| Compound | Symmetry | Theory | Remark | Result |
|---|---|---|---|---|
| Li5Nd3C2 | P4/mmm | r2SCAN+rVV10 | 4f levels left out | calculated energy gap 0.00 eV |
| GeSi2O6 | C2 | HSE | - | calculated energy gap 6.76 eV |
| monoclinic MoO7WZn | P21 | r²SCAN | - | compression modulus 93 GPa |
| cubic BiCSc3 | Pm-3m | GGA-PBE | - | E_f -0.67 eV/atom |